Q: What does DFT (PBE) give for orthorhombic F3LiMn [Pnna, no. 52]?
A: The ρ_calc is 3.31 g/cm3 and the E_coh per atom is 4.35 eV/atom.

Q: What does HSE06 hybrid DFT give for AgScSe2 [P-3m1]?
A: The computed energy gap is 1.6 eV.

Task: estimate the r2SCAN+U result for tetragonal BaNiO6PoSr [I-4, no. 82].
Answer: maximum local magnetic moment 1.65 μB, saturation magnetization 0.00 T and energetic preference for ferromagnetism over the lowest-lying alternative ordering -57.6 meV per magnetic atom

Task: estimate the DFT (PBE) result for orthorhombic ordered In0.5Al0.5F2 [C222_1, no. 20].
Answer: volume 24 Å³/atom

Task: estimate the r2SCAN+rVV10 result for defect chalcopyrite Al2HgTe4.
Answer: ρ_calc 5.65 g/cm3, E_hull (compound itself excluded from the hull) -28 meV/atom and E_coh per atom 3.06 eV/atom
In experiments on it, the density is 5.81 g/cm³ (defect chalcopyrite, structure assignment uncertain).

Q: What does DFT (PBE) give for tetragonal BrCl4Cr2Rb [P4/mmm, no. 123]?
A: The formation energy is -1.2 eV/atom.

Task: estimate the HSE06 hybrid DFT result for monoclinic AsBiS2Te [P2_1/c, no. 14].
Answer: computed smallest direct band-gap energy Eg,dir 1.80 eV

Task: estimate the r2SCAN meta-GGA result for orthorhombic B2IrLaOs [Fdd2, no. 43].
Answer: incompressibility 198 GPa